TiSn3S7Se (space group P3m1), Bi substituting for Sn (site 3 of 3), 1 in 9
functional: PBE+D3(BJ)
unit-cell edge length a: 3.635 Å
cell parameter along the c axis: 23.28 Å
average bond length at the dopant site (6 nearest neighbors): 2.711 Å
relative change in volume per atom: 0.762 %

MoWC (space group P2₁2₁2), P_C defect (next to 2 Mo and 4 W), 25% P
functional: DFT (r2SCAN)
remark: doubtful: the average over energy may be far from the value at the Fermi level itself, and can even change the other way
electronic density of states near the Fermi level (within about 0.4 eV): 0.534 states/eV per atom

B1 CeAs, V_Ce⁰ defect, 32-atom cell
functional: DFT (r2SCAN)
remark: doubtful
M_tot per cell: 11.39 Bohr magnetons

Pt₄SiGe (space group I4₁/amd)
functional: PET-OMat-S (machine-learned potential)
ΔEf: -0.55 eV per atom

Sn2CSi (space group P3m1), (11-20) surface, 5.9 Å film
functional: DFT-PBE
theoretical E_gap: 0.00 eV

V3S4 (space group P63/m), (0001) surface, 8.0 Å film
functional: vdW-DF
electronic density of states near the Fermi level (within about 0.2 eV): 0.929 states/eV per atom

InAl3N4 (space group P3m1), neutral Al-on-In antisite, 32-atom cell, from the pure elements
functional: SCAN
remark: doubtful: it includes the strain energy of another functional's geometry
defect formation energy: -3.59 eV

GaInS₂ (space group R3m)
functional: r²SCAN+rVV10
directionally averaged hole effective mass (harmonic mean): 0.345 mₑ